According to PBEsol, the (11-20) GeSi2C2Sn surface in P3m1 (7.1 Å thick film) (remark: doubtful: the gap is so narrow that the bands may be crossed or inverted) has a theoretical direct band gap of 0.125 eV. According to r2SCAN+rVV10, bismuth on the sulfur site (site 5 of 5) in Mo4S5Se3 in P3m1 (on 1 of 15 sublattice sites) (remark: doubtful: it includes the strain energy of another functional's geometry) has a substitution energy of 2.64 eV. At the MS2 level, zirconium titanium silicide (ZrTiSi2) in Pmn21 shows a density of states N(E) averaged over approximately EF ± 0.4 eV of 0.350 states/eV per atom. According to PBE, CdSnSiGeO7 in P1 (remark: doubtful: it includes the strain energy of another functional's geometry) has an energy relative to the composition-weighted average of CdSnGe2O7 and CdSnSi2O7 in their C2 forms of 1.616 meV/atom. At the r2SCAN+rVV10 level, hafnium titanium hydride (HfTiH4) in R-3m shows a density of states N(E) averaged over approximately EF ± 0.4 eV of 0.357 states/eV per atom. At the HSE06@PBE level, the (010) GaIn2P2As surface in Imm2 (12.3 Å thick film) shows a theoretical band gap Eg of 1.58 eV. According to PBE+D3(BJ), a 2D sheet of BiSb3Te6 in Pm (1L) has a cleaving energy of 0.45 J/m2. According to r2SCAN+D3(BJ), bismuth bromide (BiBr) in C2/m has an average distance between Br and its 2 nearest neighbours of 2.918 Å.